First-principles data

Fe4AlSi3 in P4/mmm, Cu at an interstitial site (Cu(i)); DFT (r2SCAN); net spin moment change of the simulation cell after inserting one copper atom: 0.59 μB
(100)-oriented PrPt2Zn4 surface in P4_2/mnm; DFT (r2SCAN); work function φ: 3.2 eV
SbTe in Fm-3m; r2SCAN+rVV10; net magnetization: 0.0 μ_B/atom
CaLu2O4 in Pnma, Br at an interstitial site (Br(i)); DFT (r2SCAN) (remark: with one O atom pushed out of its site); volume change on inserting one Br atom: 39.1 Å^3
Ta6Mo5Pt in Immm; DFT (r2SCAN) (remark: 60% if the elements aren't told apart); percentage area of the main crystallographic form in the equilibrium habit: 32.4 %
Ca4S3 in R-3m; rev-vdW-DF2; density ρ: 2.39 g/cm3; decomposition energy (negative if stable): 42 meV atom⁻¹; DOS at EF: 0.24 per eV per atom
YAgTe2 in P-421m; r2SCAN+rVV10; K0: 47 GPa
(100)-oriented Sr15CaCo8Nb8O48 surface in Cm, non-spin-polarized; r2SCAN+U; specific surface energy: 1.4 J/m2
(110)-oriented rock-salt lead(II) telluride surface; r2SCAN+rVV10; specific surface energy: 0.4 J/m2
Mg2Cd2TeSe3 in C2, As substitutional on Se (As(Se)); the study of a defect (r2SCAN+rVV10, along one configuration coordinate); FWHM of the defect emission band at 300 K: 0.34 eV; total Huang-Rhys (HR) factor of the defect centre: 14.4
Ag4Si in I4/m; DFT (r2SCAN); V/N: 17 Å³/atom
Zn4MnIn2Te8 in I-4m2; r2SCAN+rVV10; V/N: 31 Å³/atom
Be7Cd8ZnSi16As32 in I-4; r2SCANh; V/N: 21 Å³/atom
Ag2HgSnTe4 in I-4; hybrid DFT (HSE06); calculated Eg^dir: 0.50 eV
ilmenite-type ZnSiO3 in R-3, (0001) surface; DFT (r2SCAN); specific surface energy: 0.7 J/m2
(131)-oriented Nb3B3C surface in Cmcm; DFT (r2SCAN); specific surface energy: 2.3 J/m2
InPS4 in I-4; G0W0 with the Bethe-Salpeter equation (from r2SCAN); G0W0-BSE energy of the first direct exciton: 3.80 eV; calculated electron–hole binding energy counted in the optical gap E_opt: 0.28 eV
10H-carborundum in P3m1, Mg substitutional on Si (Mg(Si)); r2SCAN, against HSE06's band edges; EA − EV: 0.94 eV; min(ET − EV, EC − ET) for the deepest defect level: 1.42 eV
(10-10)-oriented SrPd5 surface in P6/mmm; DFT (LDA); specific surface energy: 1.6 J/m2
BiSnTe3 in P-31m; r2SCAN+rVV10; V/N: 36 Å³/atom
Pb2Bi2Se5 in P-3m1; r2SCAN+rVV10; enthalpy of formation: -0.5 eV atom⁻¹
NaFe6Ge6 in Immm; DFT (r2SCAN); V/N: 14 Å³/atom
(210)-oriented cubic SrVO3 surface in Pm-3m; DFT (r2SCAN); specific surface energy: 1.2 J/m2
In2BiP in I-42d; r2SCAN+rVV10; shear modulus G: 24 GPa; Young's modulus E: 62 GPa